Relaxed structures from a DFT study of interstitial H near the interface of pseudomorphic Al0.5Ga0.5N on GaN(0001)

They can include metastable forms and reference structures, such as a clean host or a free molecule. Learned potentials proposed many of the starting structures, and made any amorphous part.

A periodic cell (Al40Ga120HN160, charge -1), relaxed in r2SCAN:
321
Lattice="12.7344 0 0 0 11.0283 0 0 0 25.6158" pbc="T T T"
N -0.001 1.84 0.729
N 3.182 1.838 0.684
N 6.37 1.842 0.732
N 9.545 1.84 0.686
N 1.589 4.597 0.684
N 4.778 4.599 0.73
N 7.956 4.596 0.682
N 11.141 4.599 0.731
N 3.186 7.356 0.732
N 6.365 7.353 0.682
N 9.55 7.355 0.728
N 12.729 7.354 0.686
N 1.592 10.11 0.731
N 4.773 10.107 0.687
N 7.959 10.112 0.728
N 11.138 10.108 0.686
Ga 1.595 0.924 1.343
Ga 4.769 0.918 1.332
Ga 7.963 0.924 1.348
Ga 11.135 0.918 1.332
Ga 0.004 3.681 1.343
Ga 3.177 3.675 1.33
Ga 6.372 3.682 1.347
Ga 9.543 3.676 1.335
Ga 1.585 6.433 1.331
Ga 4.78 6.438 1.347
Ga 7.952 6.432 1.333
Ga 11.145 6.438 1.347
Ga 3.188 9.195 1.348
Ga 6.361 9.188 1.334
Ga 9.553 9.194 1.346
Ga 12.727 9.189 1.336
N 1.592 0.922 3.302
N 4.772 0.92 3.295
N 7.959 0.921 3.305
N 11.138 0.919 3.295
N 0 3.679 3.302
N 3.18 3.677 3.294
N 6.368 3.679 3.304
N 9.547 3.677 3.296
N 1.588 6.435 3.295
N 4.776 6.436 3.304
N 7.955 6.434 3.295
N 11.142 6.436 3.304
N 3.184 9.194 3.305
N 6.364 9.19 3.296
N 9.55 9.193 3.304
N 12.73 9.191 3.297
Ga 3.183 1.841 3.93
Ga 6.365 1.839 3.928
Ga 9.55 1.84 3.932
Ga 12.732 1.839 3.926
Ga 1.591 4.597 3.929
Ga 4.773 4.596 3.928
Ga 7.958 4.598 3.933
Ga 11.14 4.596 3.928
Ga -0.001 7.354 3.931
Ga 3.181 7.353 3.928
Ga 6.367 7.354 3.932
Ga 9.548 7.353 3.929
Ga 1.589 10.111 3.928
Ga 4.775 10.112 3.931
Ga 7.957 10.11 3.929
Ga 11.141 10.112 3.932
N 3.182 1.84 5.888
N 6.365 1.84 5.887
N 9.549 1.84 5.889
N 12.732 1.839 5.886
N 1.59 4.597 5.887
N 4.774 4.597 5.886
N 7.958 4.597 5.889
N 11.14 4.597 5.886
N 3.182 7.354 5.886
N 6.366 7.354 5.889
N 9.548 7.354 5.887
N 12.733 7.354 5.888
N 1.59 10.111 5.887
N 4.774 10.111 5.889
N 7.957 10.111 5.887
N 11.14 10.111 5.889
Ga 1.589 0.921 6.52
Ga 4.774 0.921 6.521
Ga 7.957 0.92 6.521
Ga 11.141 0.921 6.521
Ga 3.182 3.678 6.52
Ga 6.365 3.678 6.521
Ga 9.549 3.678 6.521
Ga 12.732 3.677 6.52
Ga 1.59 6.435 6.52
Ga 4.773 6.435 6.521
Ga 7.957 6.435 6.522
Ga 11.14 6.435 6.521
Ga 3.181 9.192 6.52
Ga 6.366 9.192 6.522
Ga 9.548 9.192 6.522
Ga 12.733 9.192 6.521
N 1.589 0.92 8.477
N 4.774 0.92 8.475
N 7.956 0.92 8.478
N 11.14 0.92 8.475
N 3.182 3.678 8.474
N 6.365 3.677 8.477
N 9.549 3.677 8.475
N 12.731 3.678 8.477
N 1.59 6.435 8.474
N 4.774 6.435 8.477
N 7.957 6.435 8.476
N 11.139 6.435 8.477
N 3.181 9.192 8.477
N 6.366 9.192 8.476
N 9.548 9.192 8.479
N 12.732 9.192 8.475
Ga 3.183 1.84 9.11
Ga 6.364 1.838 9.114
Ga 9.549 1.84 9.112
Ga 12.731 1.839 9.113
Ga 1.591 4.597 9.11
Ga 4.773 4.596 9.113
Ga 7.958 4.598 9.111
Ga 11.139 4.596 9.113
Ga -0.001 7.354 9.11
Ga 3.18 7.353 9.112
Ga 6.367 7.355 9.113
Ga 9.547 7.354 9.115
Ga 1.589 10.109 9.114
Ga 4.774 10.111 9.112
Ga 7.956 10.111 9.117
Ga 11.141 10.111 9.112
N 3.184 1.84 11.061
N 6.363 1.837 11.068
N 9.55 1.84 11.063
N 12.729 1.837 11.067
N 1.592 4.598 11.06
N 4.773 4.596 11.068
N 7.959 4.599 11.062
N 11.136 4.596 11.068
N 0 7.354 11.06
N 3.179 7.352 11.066
N 6.368 7.357 11.064
N 9.545 7.354 11.07
N 1.587 10.107 11.069
N 4.776 10.112 11.063
N 7.954 10.11 11.072
N 11.142 10.111 11.063
Ga 1.591 0.92 11.698
Ga 4.772 0.919 11.712
Ga 7.958 0.922 11.706
Ga 11.137 0.918 11.712
Ga 3.18 3.677 11.708
Ga 6.368 3.677 11.7
Ga 9.545 3.675 11.711
Ga 12.733 3.678 11.697
Ga 1.588 6.434 11.71
Ga 4.775 6.438 11.7
Ga 7.955 6.434 11.713
Ga 11.142 6.437 11.7
Ga 3.185 9.191 11.701
Ga 6.363 9.192 11.716
Ga 9.55 9.194 11.705
Ga 12.728 9.189 11.712
N 1.621 0.935 13.643
N 0.028 3.696 13.642
N 6.402 3.693 13.646
N 4.807 6.459 13.645
N 11.171 6.457 13.646
N 3.217 9.206 13.648
N 4.743 0.901 13.671
N 7.987 0.941 13.655
N 11.107 0.901 13.671
N 3.154 3.661 13.666
N 9.515 3.657 13.67
N 1.559 6.418 13.668
N 7.926 6.418 13.675
N 6.334 9.178 13.678
N 9.58 9.213 13.654
N 12.697 9.169 13.672
Al 3.182 1.839 14.255
Ga 6.363 1.84 14.283
Al 9.55 1.839 14.268
Ga 12.732 1.839 14.268
Al 1.59 4.597 14.254
Ga 4.782 4.602 14.262
Al 7.958 4.597 14.261
Ga 11.137 4.6 14.263
Al 0 7.35 14.267
Ga 3.181 7.351 14.28
Al 6.365 7.358 14.264
Ga 9.551 7.357 14.277
Ga 1.591 10.103 14.265
Al 4.771 10.114 14.27
Ga 7.958 10.115 14.281
Al 11.142 10.112 14.268
N 3.145 1.821 16.137
N 1.557 4.572 16.135
N 9.518 1.82 16.159
N 0.028 1.855 16.212
N 6.388 1.857 16.236
N 4.824 4.626 16.203
N 7.927 4.582 16.152
N 11.156 4.622 16.205
N 6.335 7.344 16.154
N 12.703 7.324 16.157
N 3.209 7.361 16.232
N 9.578 7.378 16.231
N 1.619 10.106 16.207
N 4.735 10.096 16.162
N 7.987 10.133 16.234
N 11.111 10.094 16.159
Al 1.593 0.903 16.776
Ga 4.743 0.927 16.835
Al 7.96 0.929 16.808
Ga 11.145 0.922 16.83
Ga 3.192 3.683 16.775
Al 6.373 3.684 16.798
Ga 9.542 3.675 16.805
Al 12.723 3.686 16.774
Ga 1.582 6.403 16.834
Al 4.783 6.44 16.799
Ga 7.949 6.434 16.806
Al 11.144 6.437 16.8
Al 3.184 9.185 16.804
Ga 6.353 9.197 16.811
Al 9.556 9.202 16.805
Ga 12.727 9.177 16.809
N 1.618 0.851 18.632
N 12.692 3.733 18.631
N 7.986 0.949 18.699
N 3.245 3.712 18.687
N 6.42 3.701 18.689
N 4.825 6.472 18.689
N 11.163 6.462 18.692
N 3.219 9.186 18.695
N 9.583 9.222 18.697
N 4.697 0.926 18.786
N 11.126 0.911 18.778
N 9.506 3.661 18.762
N 1.558 6.361 18.785
N 7.925 6.424 18.765
N 12.695 9.146 18.765
N 6.33 9.19 18.768
Ga 6.345 1.846 19.333
Al 9.557 1.837 19.333
Ga 4.808 4.617 19.318
Al 7.955 4.596 19.333
Ga 11.135 4.607 19.323
Al 0.003 7.321 19.335
Ga 3.178 7.328 19.334
Al 6.362 7.366 19.333
Ga 9.558 7.369 19.334
Ga 1.596 10.089 19.323
Al 4.75 10.127 19.335
Ga 7.964 10.127 19.335
Al 11.147 10.118 19.333
Ga 0.103 1.898 19.362
Al 3.045 1.919 19.375
Al 1.593 4.436 19.375
H 1.614 2.771 19.955
N 9.508 1.82 21.23
N 7.923 4.578 21.228
N 6.333 7.334 21.228
N 12.694 7.338 21.233
N 4.744 10.087 21.232
N 11.1 10.085 21.23
N 3.183 1.798 21.288
N 12.729 1.837 21.349
N 6.403 1.86 21.3
N 1.555 4.618 21.288
N 4.808 4.617 21.294
N 11.173 4.615 21.297
N 3.219 7.378 21.302
N 9.58 7.371 21.299
N 1.621 10.129 21.297
N 7.989 10.13 21.301
Al 1.593 0.928 21.875
Ga 4.78 0.909 21.874
Al 7.961 0.927 21.863
Ga 11.12 0.909 21.871
Al 0.008 3.676 21.875
Ga 3.168 3.67 21.871
Al 6.368 3.68 21.862
Ga 9.544 3.672 21.86
Ga 1.583 6.447 21.874
Al 4.777 6.437 21.862
Ga 7.949 6.429 21.861
Al 11.148 6.436 21.864
Al 3.188 9.198 21.862
Ga 6.357 9.186 21.861
Al 9.553 9.193 21.864
Ga 12.723 9.191 21.859
N 1.626 0.939 23.776
N 4.751 0.896 23.843
N 7.993 0.941 23.764
N 11.096 0.895 23.841
N 0.031 3.7 23.776
N 3.152 3.661 23.84
N 6.403 3.699 23.763
N 9.514 3.657 23.827
N 1.557 6.428 23.844
N 7.923 6.414 23.826
N 4.811 6.457 23.763
N 11.177 6.456 23.764
N 3.22 9.216 23.765
N 6.333 9.17 23.827
N 9.584 9.211 23.764
N 12.696 9.174 23.828
Al 3.184 1.836 24.394
Ga 6.373 1.843 24.391
Al 9.544 1.837 24.4
Ga 12.733 1.84 24.385
Al 1.589 4.601 24.394
Ga 4.78 4.601 24.389
Al 7.955 4.594 24.395
Ga 11.145 4.6 24.389
Ga 3.189 7.361 24.39
Al 6.364 7.352 24.395
Ga 9.554 7.356 24.386
Al 12.729 7.356 24.4
Ga 1.595 10.113 24.389
Al 4.774 10.108 24.401
Ga 7.962 10.114 24.386
Al 11.136 10.108 24.4

A periodic cell (Al40Ga120HN160, net moment 1 μB), relaxed in r2SCAN:
321
Lattice="12.7344 0 0 0 11.0283 0 0 0 25.6158" pbc="T T T"
N 0 1.839 0.734
N 3.181 1.836 0.688
N 6.368 1.839 0.734
N 9.548 1.837 0.682
N 1.588 4.594 0.688
N 4.776 4.596 0.734
N 7.957 4.595 0.685
N 11.142 4.596 0.731
N 3.184 7.354 0.735
N 6.365 7.352 0.686
N 9.551 7.353 0.727
N 12.73 7.352 0.685
N 1.592 10.109 0.732
N 4.772 10.107 0.686
N 7.96 10.11 0.727
N 11.14 10.108 0.682
Ga 4.769 0.915 1.346
Ga 11.135 0.915 1.344
Ga 3.177 3.673 1.346
Ga 9.544 3.672 1.344
Ga 1.584 6.43 1.345
Ga 7.953 6.431 1.344
Ga 6.362 9.187 1.344
Ga 12.726 9.187 1.344
Ga 1.596 0.922 1.358
Ga 7.964 0.922 1.356
Ga 0.003 3.679 1.357
Ga 6.372 3.679 1.358
Ga 4.78 6.437 1.358
Ga 11.146 6.437 1.356
Ga 3.188 9.194 1.359
Ga 9.555 9.193 1.353
N 1.592 0.92 3.307
N 4.772 0.918 3.3
N 7.959 0.92 3.305
N 11.139 0.918 3.298
N 0.001 3.677 3.307
N 3.18 3.675 3.3
N 6.368 3.677 3.307
N 9.548 3.675 3.298
N 1.588 6.432 3.3
N 4.776 6.434 3.307
N 7.956 6.432 3.298
N 11.143 6.434 3.305
N 3.184 9.191 3.308
N 6.364 9.189 3.298
N 9.551 9.191 3.302
N 12.731 9.189 3.298
Ga 3.183 1.839 3.94
Ga 6.365 1.837 3.936
Ga 9.55 1.838 3.937
Ga 12.732 1.837 3.936
Ga 1.591 4.595 3.94
Ga 4.773 4.594 3.937
Ga 7.959 4.596 3.938
Ga 11.14 4.595 3.935
Ga -0.001 7.353 3.938
Ga 3.181 7.351 3.936
Ga 6.367 7.353 3.938
Ga 9.549 7.352 3.933
Ga 1.589 10.109 3.936
Ga 4.776 10.11 3.939
Ga 7.957 10.108 3.934
Ga 11.141 10.109 3.937
N 3.182 1.839 5.896
N 6.365 1.838 5.893
N 9.549 1.838 5.89
N 12.732 1.838 5.893
N 1.591 4.595 5.896
N 4.772 4.594 5.894
N 7.957 4.595 5.893
N 11.141 4.595 5.891
N -0.001 7.352 5.893
N 3.181 7.351 5.893
N 6.365 7.352 5.893
N 9.549 7.353 5.888
N 1.589 10.11 5.891
N 4.774 10.11 5.893
N 7.958 10.108 5.888
N 11.14 10.109 5.89
Ga 1.59 0.919 6.525
Ga 4.773 0.919 6.525
Ga 7.958 0.918 6.522
Ga 11.14 0.918 6.522
Ga 3.182 3.676 6.528
Ga 6.365 3.676 6.525
Ga 9.549 3.675 6.521
Ga 12.732 3.676 6.525
Ga 1.589 6.432 6.525
Ga 4.774 6.432 6.525
Ga 7.959 6.434 6.522
Ga 11.139 6.433 6.522
Ga 3.181 9.19 6.52
Ga 6.367 9.191 6.522
Ga 9.549 9.19 6.523
Ga 12.732 9.191 6.522
N 1.591 0.919 8.488
N 4.772 0.919 8.485
N 7.959 0.917 8.48
N 11.139 0.917 8.478
N -0.001 3.677 8.487
N 3.182 3.676 8.491
N 6.365 3.677 8.487
N 9.549 3.674 8.477
N 1.589 6.431 8.485
N 4.775 6.431 8.488
N 7.96 6.434 8.477
N 11.138 6.434 8.48
N 3.182 9.19 8.478
N 6.367 9.191 8.478
N 9.549 9.19 8.482
N 12.731 9.191 8.478
Ga 3.183 1.838 9.115
Ga 6.368 1.835 9.106
Ga 9.55 1.838 9.109
Ga 12.727 1.835 9.106
Ga 1.591 4.595 9.115
Ga 4.773 4.594 9.117
Ga 7.962 4.598 9.105
Ga 11.136 4.597 9.108
Ga 3.18 7.354 9.105
Ga 6.371 7.354 9.105
Ga 9.548 7.353 9.113
Ga 12.729 7.354 9.106
Ga 1.588 10.104 9.107
Ga 4.776 10.105 9.105
Ga 7.958 10.108 9.113
Ga 11.14 10.109 9.11
N 3.183 1.84 11.092
N 6.369 1.832 11.068
N 9.55 1.84 11.069
N 12.722 1.833 11.067
N 1.593 4.595 11.092
N 4.77 4.593 11.097
N 7.964 4.599 11.064
N 11.132 4.597 11.069
N 3.178 7.356 11.067
N 6.374 7.356 11.064
N 9.545 7.351 11.076
N 12.727 7.356 11.064
N 1.585 10.101 11.069
N 4.777 10.103 11.064
N 7.956 10.107 11.075
N 11.14 10.11 11.07
Ga 1.575 0.909 11.678
Ga 4.786 0.907 11.689
Ga 7.963 0.917 11.697
Ga 11.133 0.915 11.708
Ga 3.179 3.675 11.705
Ga 6.384 3.669 11.676
Ga 9.547 3.674 11.706
Ga 12.716 3.669 11.678
Ga 1.583 6.45 11.689
Ga 7.957 6.432 11.708
Ga 11.139 6.434 11.697
Ga 4.777 6.452 11.676
Ga 3.182 9.194 11.695
Ga 6.368 9.189 11.706
Ga 9.55 9.19 11.7
Ga 12.725 9.189 11.706
N 1.6 0.918 13.634
N 0.004 3.685 13.634
N 6.426 3.683 13.635
N 4.812 6.483 13.635
N 4.762 0.881 13.66
N 7.992 0.936 13.657
N 11.107 0.9 13.682
N 9.519 3.655 13.681
N 1.55 6.442 13.66
N 7.927 6.413 13.683
N 11.171 6.45 13.658
N 3.214 9.211 13.657
N 6.342 9.173 13.681
N 9.581 9.208 13.659
N 12.694 9.173 13.681
N 3.15 3.657 13.78
Al 3.181 1.746 14.182
Al 1.51 4.64 14.182
Ga 4.866 4.648 14.183
Ga 6.375 1.831 14.266
Al 9.55 1.837 14.26
Ga 12.726 1.834 14.265
Al 7.973 4.596 14.259
Ga 11.129 4.597 14.271
Ga 3.18 7.36 14.265
Al 6.379 7.364 14.259
Ga 9.55 7.355 14.272
Al 12.72 7.363 14.259
Ga 1.582 10.097 14.27
Al 4.782 10.096 14.258
Ga 7.964 10.111 14.272
Al 11.137 10.11 14.261
N 3.149 1.773 16.1
Ga 3.177 3.672 16.071
N 1.518 4.599 16.1
N 9.516 1.819 16.159
N 0.032 1.857 16.23
N 6.391 1.856 16.231
N 4.825 4.625 16.183
N 7.922 4.574 16.158
N 11.17 4.611 16.235
N 6.33 7.331 16.158
N 12.7 7.333 16.158
N 3.21 7.365 16.23
N 9.578 7.369 16.236
N 1.619 10.126 16.235
N 4.741 10.089 16.158
N 7.987 10.127 16.236
N 11.107 10.091 16.159
Al 1.587 0.917 16.798
Ga 4.775 0.909 16.804
Al 7.963 0.92 16.799
Ga 11.131 0.914 16.802
Al 6.374 3.673 16.798
Ga 9.541 3.67 16.803
Al 12.73 3.674 16.798
Ga 1.581 6.439 16.804
Al 4.776 6.442 16.797
Ga 7.95 6.428 16.803
Al 11.143 6.436 16.799
Al 3.186 9.193 16.798
Ga 6.361 9.185 16.803
Al 9.553 9.193 16.799
Ga 12.721 9.186 16.803
H 3.211 3.695 17.98
N 1.633 0.943 18.693
N 7.99 0.942 18.693
N 0.042 3.7 18.693
N 6.397 3.699 18.693
N 4.81 6.449 18.693
N 11.177 6.454 18.694
N 3.218 9.206 18.693
N 9.585 9.212 18.693
N 4.738 0.9 18.764
N 11.113 0.903 18.764
N 9.518 3.657 18.764
N 1.557 6.411 18.764
N 7.925 6.414 18.764
N 6.334 9.172 18.763
N 12.701 9.173 18.764
N 3.158 3.662 18.989
Ga 0.007 1.843 19.341
Ga 6.375 1.842 19.343
Al 9.546 1.835 19.335
Al 7.96 4.593 19.336
Ga 11.144 4.601 19.337
Ga 3.19 7.356 19.343
Al 6.366 7.354 19.336
Ga 9.557 7.359 19.336
Al 12.723 7.354 19.336
Ga 1.596 10.107 19.338
Al 4.772 10.1 19.337
Ga 7.967 10.115 19.336
Al 11.136 10.108 19.335
Al 3.179 1.78 19.392
Al 1.539 4.621 19.393
Ga 4.84 4.633 19.4
N 9.514 1.817 21.225
N 7.921 4.573 21.226
N 6.329 7.331 21.226
N 12.698 7.332 21.226
N 4.739 10.088 21.226
N 11.105 10.089 21.225
N 3.147 1.807 21.262
N 0.032 1.857 21.3
N 6.396 1.857 21.3
N 1.546 4.58 21.262
N 4.815 4.619 21.335
N 11.173 4.612 21.296
N 3.214 7.369 21.3
N 9.581 7.37 21.295
N 1.621 10.127 21.297
N 7.989 10.128 21.295
Al 1.588 0.916 21.888
Ga 4.773 0.907 21.887
Al 7.964 0.921 21.871
Ga 11.13 0.913 21.87
Ga 3.173 3.67 21.892
Al 6.38 3.676 21.889
Ga 9.54 3.67 21.871
Al 12.729 3.676 21.888
Ga 1.579 6.438 21.888
Al 4.781 6.445 21.89
Ga 7.949 6.428 21.87
Al 11.145 6.436 21.871
Al 3.187 9.194 21.874
Ga 6.359 9.185 21.871
Al 9.554 9.193 21.869
Ga 12.721 9.185 21.871
N 1.623 0.938 23.773
N 4.742 0.897 23.835
N 7.994 0.94 23.762
N 11.106 0.899 23.825
N 0.032 3.695 23.773
N 3.148 3.656 23.838
N 6.405 3.695 23.774
N 9.515 3.656 23.825
N 1.556 6.416 23.836
N 7.923 6.413 23.825
N 4.81 6.458 23.774
N 11.178 6.454 23.762
N 3.218 9.212 23.764
N 6.332 9.17 23.825
N 9.586 9.211 23.76
N 12.698 9.17 23.825
Ga 0.001 1.839 24.405
Al 3.179 1.834 24.412
Ga 6.374 1.839 24.406
Al 9.546 1.836 24.405
Al 1.585 4.594 24.412
Ga 4.782 4.599 24.405
Al 7.957 4.594 24.409
Ga 11.144 4.599 24.402
Ga 3.187 7.359 24.407
Al 6.365 7.352 24.409
Ga 9.555 7.356 24.396
Al 12.728 7.352 24.409
Ga 1.595 10.11 24.403
Al 4.772 10.105 24.41
Ga 7.964 10.112 24.397
Al 11.137 10.107 24.404

A periodic cell (Al40Ga120HN160, charge +1), relaxed in r2SCAN:
321
Lattice="12.7344 0 0 0 11.0283 0 0 0 25.6158" pbc="T T T"
N 0 1.836 0.736
N 3.181 1.835 0.691
N 6.367 1.836 0.732
N 9.546 1.834 0.692
N 1.588 4.59 0.684
N 4.776 4.593 0.731
N 7.957 4.59 0.685
N 11.144 4.591 0.729
N 3.184 7.35 0.732
N 6.365 7.348 0.684
N 9.552 7.348 0.73
N 12.731 7.347 0.686
N 1.591 10.105 0.738
N 4.772 10.106 0.687
N 7.96 10.107 0.732
N 11.139 10.102 0.693
Ga 4.77 0.913 1.349
Ga 3.178 3.672 1.348
Ga 9.544 3.671 1.349
Ga 1.585 6.427 1.347
Ga 7.952 6.427 1.346
Ga 6.36 9.184 1.346
Ga 1.597 0.919 1.362
Ga 7.961 0.918 1.362
Ga 11.134 0.912 1.351
Ga 0.004 3.677 1.362
Ga 6.372 3.676 1.359
Ga 4.781 6.433 1.358
Ga 11.147 6.432 1.359
Ga 3.189 9.19 1.361
Ga 9.553 9.188 1.361
Ga 12.727 9.181 1.353
N 1.592 0.919 3.311
N 4.772 0.917 3.303
N 7.959 0.919 3.311
N 11.139 0.917 3.304
N 0 3.676 3.311
N 3.18 3.675 3.302
N 6.367 3.676 3.309
N 9.547 3.675 3.303
N 1.588 6.431 3.301
N 4.776 6.433 3.309
N 7.955 6.431 3.301
N 11.143 6.433 3.309
N 3.184 9.19 3.311
N 6.363 9.188 3.301
N 9.55 9.19 3.31
N 12.731 9.187 3.305
Ga 3.183 1.838 3.943
Ga 6.364 1.837 3.94
Ga 9.549 1.838 3.944
Ga 12.732 1.837 3.941
Ga 1.591 4.595 3.944
Ga 4.773 4.594 3.939
Ga 7.958 4.595 3.943
Ga 11.14 4.594 3.941
Ga -0.001 7.351 3.944
Ga 3.181 7.351 3.939
Ga 6.367 7.352 3.942
Ga 9.548 7.35 3.939
Ga 1.59 10.108 3.941
Ga 4.775 10.109 3.943
Ga 7.956 10.107 3.94
Ga 11.141 10.108 3.944
N 3.182 1.84 5.898
N 6.365 1.839 5.895
N 9.549 1.84 5.898
N 12.732 1.839 5.896
N 1.59 4.597 5.898
N 4.773 4.596 5.895
N 7.957 4.597 5.897
N 11.14 4.596 5.896
N 3.181 7.354 5.895
N 6.366 7.354 5.896
N 9.549 7.353 5.895
N 12.733 7.354 5.898
N 1.589 10.111 5.896
N 4.774 10.111 5.897
N 7.956 10.11 5.896
N 11.14 10.111 5.898
Ga 1.589 0.921 6.53
Ga 4.774 0.921 6.529
Ga 7.956 0.92 6.529
Ga 11.141 0.921 6.53
Ga 3.182 3.678 6.529
Ga 6.365 3.677 6.528
Ga 9.549 3.678 6.529
Ga 12.732 3.677 6.53
Ga 1.59 6.435 6.529
Ga 4.773 6.435 6.528
Ga 7.957 6.435 6.528
Ga 11.14 6.434 6.529
Ga 3.181 9.192 6.529
Ga 6.365 9.192 6.529
Ga 9.548 9.192 6.529
Ga 12.732 9.193 6.529
N 1.588 0.923 8.488
N 4.773 0.923 8.485
N 7.956 0.922 8.488
N 11.14 0.923 8.486
N 3.181 3.68 8.486
N 6.364 3.679 8.486
N 9.548 3.68 8.486
N 12.731 3.68 8.489
N 1.59 6.437 8.486
N 4.773 6.437 8.486
N 7.956 6.437 8.484
N 11.139 6.437 8.488
N 3.181 9.195 8.487
N 6.364 9.194 8.485
N 9.548 9.194 8.487
N 12.732 9.195 8.485
Ga 3.182 1.842 9.114
Ga 6.363 1.841 9.118
Ga 9.549 1.842 9.115
Ga 12.731 1.841 9.119
Ga 1.591 4.6 9.115
Ga 4.773 4.599 9.116
Ga 7.957 4.6 9.113
Ga 11.139 4.598 9.117
Ga 3.181 7.357 9.116
Ga 6.366 7.357 9.114
Ga 9.546 7.356 9.116
Ga 12.733 7.358 9.112
Ga 1.588 10.113 9.118
Ga 4.774 10.114 9.115
Ga 7.955 10.113 9.118
Ga 11.141 10.114 9.115
N 3.183 1.844 11.073
N 6.361 1.842 11.079
N 9.549 1.843 11.073
N 12.729 1.843 11.082
N 1.592 4.603 11.075
N 4.772 4.6 11.076
N 7.957 4.602 11.071
N 11.137 4.6 11.08
N -0.001 7.362 11.069
N 3.181 7.359 11.076
N 6.367 7.359 11.072
N 9.544 7.358 11.076
N 1.587 10.115 11.08
N 4.775 10.117 11.073
N 7.953 10.114 11.079
N 11.141 10.117 11.075
Ga 1.591 0.927 11.701
Ga 4.77 0.924 11.712
Ga 7.956 0.925 11.701
Ga 11.136 0.924 11.711
Ga -0.001 3.685 11.698
Ga 3.183 3.68 11.705
Ga 6.366 3.683 11.699
Ga 9.543 3.679 11.705
Ga 1.588 6.444 11.702
Ga 4.775 6.44 11.698
Ga 7.954 6.438 11.709
Ga 11.141 6.444 11.692
Ga 3.183 9.199 11.7
Ga 6.362 9.195 11.71
Ga 9.548 9.197 11.7
Ga 12.729 9.197 11.71
N 11.171 6.467 13.649
N 1.619 0.947 13.664
N 4.74 0.91 13.684
N 7.986 0.944 13.659
N 11.109 0.909 13.686
N 0.03 3.708 13.663
N 3.156 3.664 13.675
N 6.396 3.701 13.657
N 9.512 3.663 13.676
N 1.561 6.434 13.67
N 7.925 6.421 13.68
N 4.806 6.459 13.655
N 3.213 9.221 13.658
N 6.332 9.179 13.681
N 9.578 9.217 13.658
N 12.7 9.182 13.682
Al 1.605 4.616 14.228
Ga 11.127 4.614 14.241
Al 3.182 1.848 14.259
Ga 6.364 1.846 14.269
Al 9.545 1.845 14.255
Ga 12.731 1.848 14.26
Ga 4.777 4.604 14.265
Al 7.954 4.602 14.255
Ga 3.187 7.365 14.262
Al 6.366 7.36 14.256
Ga 9.547 7.361 14.264
Al 12.733 7.362 14.251
Ga 1.59 10.117 14.267
Al 4.775 10.119 14.256
Ga 7.955 10.117 14.268
Al 11.138 10.114 14.255
N 1.581 4.61 16.12
N 3.14 1.829 16.166
N 9.514 1.823 16.16
N 0.021 1.888 16.245
N 6.392 1.861 16.233
N 4.806 4.62 16.231
N 7.924 4.579 16.155
N 11.15 4.636 16.204
N 6.335 7.34 16.155
N 12.7 7.342 16.154
N 3.22 7.386 16.225
N 9.576 7.375 16.228
N 1.615 10.139 16.237
N 4.742 10.102 16.156
N 7.984 10.133 16.231
N 11.105 10.097 16.159
Al 0.002 3.747 16.67
Al 1.583 0.933 16.781
Ga 4.764 0.923 16.798
Al 7.954 0.923 16.793
Ga 11.129 0.921 16.776
Ga 3.177 3.687 16.788
Al 6.369 3.682 16.791
Ga 9.538 3.676 16.786
Al 4.782 6.444 16.789
Ga 7.948 6.432 16.793
Al 11.14 6.449 16.785
Ga 1.594 6.455 16.783
Al 3.192 9.206 16.783
Ga 6.356 9.191 16.797
Al 9.543 9.193 16.785
Ga 12.721 9.192 16.792
N 0.096 3.891 18.584
N 1.605 0.934 18.7
N 7.984 0.933 18.692
H 0.525 2.967 18.668
N 6.403 3.692 18.689
N 11.184 6.439 18.687
N 4.815 6.455 18.687
N 3.232 9.222 18.682
N 9.558 9.18 18.683
N 11.062 0.842 18.756
N 4.728 0.91 18.763
N 9.527 3.643 18.755
N 3.144 3.67 18.758
N 7.925 6.402 18.757
N 1.584 6.475 18.751
N 6.329 9.171 18.76
N 12.692 9.174 18.763
Al 3.178 1.85 19.345
Ga 6.366 1.842 19.333
Al 9.52 1.827 19.341
Ga 4.796 4.603 19.331
Al 7.952 4.586 19.329
Ga 11.119 4.602 19.342
Al 1.664 4.702 19.343
Al 6.366 7.348 19.33
Ga 9.547 7.333 19.332
Ga 3.22 7.378 19.334
Al 12.731 7.351 19.331
Al 11.089 10.033 19.333
Ga 1.622 10.057 19.338
Al 4.777 10.117 19.334
Ga 7.953 10.107 19.335
Ga 12.682 1.4 19.512
N 3.14 1.816 21.231
N 9.51 1.808 21.229
N 1.558 4.577 21.215
N 7.927 4.566 21.221
N 6.333 7.327 21.222
N 12.699 7.327 21.221
N 4.738 10.088 21.225
N 11.1 10.078 21.224
N 0.021 1.819 21.337
N 6.394 1.853 21.293
N 4.807 4.61 21.291
N 11.181 4.596 21.284
N 3.219 7.37 21.294
N 9.584 7.357 21.291
N 1.622 10.122 21.295
N 7.989 10.12 21.295
Al 1.625 0.902 21.91
Ga 4.769 0.911 21.874
Al 7.952 0.913 21.874
Ga 11.083 0.885 21.923
Al 0.01 3.678 21.866
Ga 3.18 3.671 21.875
Al 6.372 3.674 21.87
Ga 9.537 3.663 21.875
Ga 1.585 6.436 21.878
Al 4.784 6.433 21.871
Ga 7.947 6.42 21.869
Al 11.149 6.429 21.869
Al 3.195 9.188 21.878
Ga 6.356 9.178 21.871
Al 9.545 9.176 21.875
Ga 12.721 9.175 21.878
N 1.63 0.932 23.782
N 4.739 0.896 23.826
N 7.993 0.935 23.764
N 11.101 0.889 23.85
N 9.517 3.65 23.825
N 0.038 3.686 23.753
N 3.149 3.652 23.825
N 6.403 3.693 23.761
N 1.557 6.409 23.826
N 4.811 6.45 23.761
N 7.924 6.407 23.823
N 11.18 6.444 23.758
N 3.218 9.207 23.765
N 6.331 9.166 23.825
N 9.585 9.203 23.764
N 12.698 9.165 23.828
Ga 0.005 1.836 24.411
Al 3.185 1.835 24.417
Ga 6.371 1.838 24.401
Al 9.538 1.833 24.42
Al 1.589 4.588 24.408
Ga 4.782 4.596 24.401
Al 7.954 4.589 24.407
Ga 11.149 4.591 24.4
Al 6.364 7.346 24.406
Ga 9.555 7.346 24.4
Al 12.73 7.343 24.409
Ga 3.191 7.35 24.402
Ga 1.597 10.1 24.413
Al 4.772 10.104 24.409
Ga 7.961 10.106 24.402
Al 11.135 10.093 24.421
